Simulation summary

DFT (LDA) predicts that tetragonal ScV$_{2}$Ga$_{4}$ (101) (No. 139) (8.0 Å film) (remark: doubtful: it includes the strain energy of another functional's geometry) has a surface energy of 1.86 J/m².
hybrid DFT (HSE06) gives rhombohedral CoNi$_{2}$Cu (11-20) (No. 166) (3.7 Å film) a calculated band gap of 0.00 eV.